Simulation summary

Crystal	Space group	Functional	Volume [Å³ per atom]
Ba4PtCu3	Pmm2	r2SCAN	32.0